non-crystalline SiO2 carrying 4.1 Si-CH3 moieties per nm², etch step (*O)2Si(CH3)2 + HF(g) + HF(g) → (*O)2SiF(CH3) + CH4(g) + HF(g) (HF replacing CH3, with a second HF as the proton's relay), fourfold-coordinated Si, initially 1.64/1.65 Å from its O neighbors and 1.84/1.85 Å from its C neighbors, 1.85 Å bond dissociates, 1.45 nm² simulation cell | transition-state theory on rev-vdW-DF2//r2SCAN+rVV10 (remark: r2SCAN+rVV10 missed its lab check on barriers; may include the release of crowding strain; one patch of a glass that a learned potential made; one site of one small amorphous model) | log10 of the rate constant of crossing the barrier in s⁻¹ (from the adsorbed state, 25 °C) -19.1 | log10 of the rate constant of crossing the barrier in s⁻¹ (from the adsorbed state, 250 °C) -6.0 | log10 of the rate constant of crossing the barrier in s⁻¹ (from the adsorbed state, 600 °C) 1.0
Si(001)-(2×1) with H on the surrounding sites and one subsurface Ge atom right under the reaction site, reaction Cl* + H* → HCl(g) (recombinative desorption) at neighbouring atoms of two dimers in one row (Si-Cl and Si-H), lateral cell area of 2.36 nm² | transition-state theory on HSE06-D3(BJ)//r2SCAN+rVV10 (remark: r2SCAN+rVV10 missed its lab check on barriers; the products lie above the transition state) | log10 of the rate constant of crossing the barrier in s⁻¹ (400 °C) -8.0 | log10 of the rate constant of crossing the barrier in s⁻¹ (600 °C) -2.9 | log10 of the rate constant of crossing the barrier in s⁻¹ (800 °C) 0.2 | log10 of the rate constant of crossing the barrier in s⁻¹ (1000 °C) 2.4
otherwise clean Si(001)-2×1 with an in-plane strain of −3.0%, reaction PH2* → PH* + H* (decomposition of an adsorbed fragment; the group's H moves to a surface Si atom that is two bonds from its site, and its P atom bonds to a surface Si atom that is two bonds from its site) at the two atoms of one dimer (Si-PH2 and Si-H), lateral cell area of 2.22 nm² | transition-state theory on HSE06-D3(BJ)//r2SCAN+rVV10 (remark: r2SCAN+rVV10 missed its lab check on barriers; a bare dimer is flat rather than buckled in some state) | log10 of the rate constant of crossing the barrier in s⁻¹ (400 °C) 5.6 | log10 of the rate constant of crossing the barrier in s⁻¹ (600 °C) 7.2 | log10 of the rate constant of crossing the barrier in s⁻¹ (800 °C) 8.3 | log10 of the rate constant of crossing the barrier in s⁻¹ (1000 °C) 9.0